Calculated properties

## Cu substituting for Sc at the Σ3 (112)[1-10] symmetric tilt grain boundary of L1₂ Al3Sc, with 0.61 solute atoms per square nanometre
RPBE results
remark: not checked against measurements
E_seg at the most stable site vs. the same site type in bulk Al3Sc (negative if bound): -1.25 eV